| crystal | space group | case | method | remark | result | expt. |
|---|---|---|---|---|---|---|
| Ga2AlNAs2 | I-4m2, #119 | - | PET-MAD-S 1.6 (machine-learned potential) | - | volume 18.5 Å³/atom | - |
| GaB4P4As | R3m | - | r2SCAN | without LO-TO splitting | highest zone-center phonon frequency 776 cm-1 | - |
| ScBiAl2O6 | R3 | +1.6% uniaxial strain along [0001] | PBEsol | - | mean electron effective mass 0.61 m_e | - |
| MgCd3Te4 | Cm, #8 | Cm ordered phase, 46% dissimilar pairs | LDA | doubtful: it includes the strain energy of another functional's geometry | formation energy -0.47 eV/atom | - |
| Ti2Pd3 | Cmcm | - | rVV10 | doubtful: the average over energy may be far from the value at the Fermi level itself, and can even change the other way | density of states within about 0.4 eV of the Fermi level 0.927 states/eV per atom | - |
| ScCu2GaO4 | P312, #149 | - | LDA | - | hole mass (harmonic mean over directions) 3.077 m_e | - |
| Pb2ZrTiO6 | P4mm | - | RPBE | - | calculated band gap 2.53 eV | - |
| PdNiSi | F-43m, #216 | - | PBE | - | density of states within about 0.2 eV of the Fermi level 0.617 states/eV per atom; mean Fermi velocity 6.586 10⁵ m/s | - |
| BaAl4 | I4/mmm, #139 | - | PET-MAD-S 1.6 (machine-learned potential) | - | volume 23.6 Å³/atom | - |
| CoH | Fm-3m, #225 | - | PBE | - | density of states within about 0.2 eV of the Fermi level 0.633 states/eV per atom; mean Fermi velocity 3.470 10⁵ m/s; spin polarisation near the Fermi level -56.86 %; shear modulus (Hill average) 113.3 GPa; Young's modulus (Hill average) 288.1 GPa; elastic constant C11 350.1 GPa | - |
| Li2InAl | Fm-3m, #225 | - | PBE | - | elastic constant C44 47.74 GPa; Poisson's ratio (Hill average) 0.273 | - |
| NbS2 | - | sheet, +6% biaxial strain in its plane | revPBE | - | density of states within about 0.2 eV of the Fermi level 1.101 states/eV per atom; energy relative to the unstrained cell 89.61 meV/atom; mean in-plane stress, positive in tension 6.550 N/m | - |
| FeCuZn4 | P6/mmm | - | SevenNet-0 (machine-learned potential) | - | volume 13.5 Å³/atom | - |
| In3GaAs4 | Pmm2, #25 | ε_biax = +1% in the (001) plane | PBEsol | - | volume 27.0 Å³/atom | - |
| TaV2 Laves phase | - | constrained to the HfV2 lattice | r2SCAN | - | density of states within about 0.2 eV of the Fermi level 1.442 states/eV per atom | - |
| TaNb5Sb6 | Cm, #8 | - | PET-MAD-S 1.6 (machine-learned potential) | - | formation energy -0.16 eV/atom | - |
| rock salt YSb | - | - | rev-vdW-DF2 | - | bulk modulus 63 GPa | bulk modulus = 66 GPa (NaCl type) |
| NaNbN2 | R-3m, #166 | uniaxially strained by +1% along [1-100] | PBE0@PBE | - | calculated band gap 2.70 eV | - |
| Ba2ZrHfO6 | P4/mmm, #123 | - | revTPSS | doubtful: it includes the strain energy of another functional's geometry | formation energy -3.37 eV/atom | - |
| SnSiO4 | Cmmm, #65 | ε_biax = -3% in the (100) plane | PBE | - | energy relative to the unstrained cell 30.29 meV/atom; mean in-plane stress, positive in tension -16.70 GPa | - |
| HfSnGe2O8 | Cmm2, #35 | ε_biax = +1.2% in the (010) plane | PBEsol | - | calculated band gap 1.53 eV | - |
| Sn3Ge7C2 | Cm, #8 | - | optB86b-vdW | - | volume 22.0 Å³/atom | - |
| Pb3ZnSe4 | R-3m, #166 | - | PET-MAD-S 1.6 (machine-learned potential) | - | elastic constant C11 55.80 GPa; elastic constant C12 61.42 GPa; elastic constant C13 42.97 GPa; elastic constant C33 86.17 GPa; elastic constant C44 24.25 GPa | - |
| PbSiP2 | R3m, #160 | - | HSE06 | - | calculated smallest direct gap 1.565 eV | - |
| Ga4BAs5 | R3m, #160 | - | PET-OMAD-S (machine-learned potential) | - | bulk modulus 73 GPa | - |
| TiMo2SnS8 | C2/m | +1.6% biaxial strain in the (001) plane | PBE | - | volume 21.4 Å³/atom | - |
| SnSiGe2 | P3m1 | - | LDA | - | lowest optical phonon at the zone centre (negative if imaginary) 47.76 cm⁻¹ | - |
| GaInN2 | P-4m2 | - | PBE | - | volume 13.8 Å³/atom | - |
| cubic perovskite BaRuO3 | Pm-3m, #221 | - | LDA | - | density of states within about 0.2 eV of the Fermi level 0.733 states/eV per atom; spin polarisation near the Fermi level 6.78 %; largest spin moment on one atom 0.966 μB | - |
| LaNbO4 | P-4m2, #115 | constrained to the LuNbO4 lattice | PBEsol | doubtful | mean distance to the nearest neighbour 2.136 Å; mean distance from the La site to its 4 nearest neighbours 2.312 Å | - |
| Ag3Bi2AsSe6 | P-3m1, #164 | - | r2SCAN | - | volume 23.7 Å³/atom | - |
| Ta3Se2 | Aem2 | - | PBE | - | formation energy -0.54 eV/atom | - |